Computed values

amorphous HfO2 bearing 6.7 OH groups per square nanometer, C atom (in CH3O3S; bonded to 3 H and S) of reacted MeSO3H (split into CH3O3S (on Hf) and H (on O)), adsorbed at an areal density of 0.84/nm² by r2SCAN on r2SCAN+rVV10 geometries (remark: one small patch, and a learned potential made the glass; other products may be lower) -> Bader charge of C (ground state) -0.13 e, Bader charge of C (with the core hole, counting its charge) -1.18 e, adsorbate's gain of Bader electrons with the core hole (which overstates the charge transfer) 0.11
(0001) face of ruthenium with 25% of its hcp hollows filled by oxygen in a 2×2 superstructure, C atom (in C2H5; bonded to 3 H and C) of the adsorbed product of the step ZnEt2 → ZnEt* + Et*, adsorbed at an areal density of 0.99/nm² by r2SCAN on r2SCAN+rVV10 geometries (remark: the product may have lower forms) -> Bader charge of C (ground state) -0.02 e, Bader charge of C (with the core hole, counting its charge) -1.10 e, adsorbate's gain of Bader electrons with the core hole (which overstates the charge transfer) 0.57